DFT results

Calculations on a Si dangling bond (backed by three Si, a centre of the Pb family) near the interface of SiO2 on Si0.75Ge0.25(110) strained to Si (0.7 Å into the Si0.75Ge0.25 from interface 2, total charge +1, reaction: Si-H → bare Si + H in a nearby bond) with DFT (r2SCAN) (remark: one path at one site in one model; an end point may not be fully relaxed; the same calculation in HSE06 missed its lab check) yield an energy of the transition state relative to the neutral passivated site alone and a hole at the valence edge of Si0.75Ge0.25 of 2.62 eV and an energy of the final state relative to the neutral passivated site alone and a hole at the valence edge of Si0.75Ge0.25 of 2.01 eV.